Computed values

We ran rev-vdW-DF2 on the N<sub>2</sub>H<sub>4</sub>* → 2 NH<sub>2</sub>* step on Mo(110) bearing an adlayer of 1.8 CH<sub>2</sub>CHCHCH<sub>2</sub>/nm² (surface cell area 1.12 nm²) (remark: this method missed its lab check on clean surfaces' barriers; the layer has a lower arrangement that the search missed; any barrier to entering the layer is left out) and found that its transition-state level on the energy profile, with the gas-phase reactant as zero is -1.13 eV. We ran optB88-vdW//rev-vdW-DF2 on dissociation of adsorbed N<sub>2</sub>H<sub>4</sub> into 2 adsorbed NH<sub>2</sub> on Ir(111) at a F precoverage of 7.8 nm⁻² (surface cell area 1.03 nm²) (remark: the same calculation in rev-vdW-DF2 missed its lab check on clean surfaces' barriers; any barrier to entering the layer is left out) and found that its transition-state level on the energy profile, with the gas-phase reactant as zero is -3.14 eV. When the reaction CH<sub>3</sub>OH* → CH<sub>3</sub>O* + H* on Ru(10-15) precovered with 1.2 DMPD per nm² (1.69 nm² cell, dmpd: 2,4-dimethylpentadienyl) is calculated with RPBE//rev-vdW-DF2 (remark: any barrier to entering the layer is left out), the transition-state level on the energy profile, with the gas-phase reactant as zero is 0.30 eV. When the reaction Rh(CH2CHCHCH2)(Cp)* → Rh(CH2CHCHCH)(Cp)* + H* on Rh(111) precovered with 7.6 CO per nm² (surface cell area 1.57 nm²) is calculated with optB88-vdW//rev-vdW-DF2 (remark: the same calculation in rev-vdW-DF2 missed its lab check on clean surfaces' barriers; only an estimate, as no saddle converged), the transition-state level on the energy profile, with the gas-phase reactant as zero is -1.54 eV.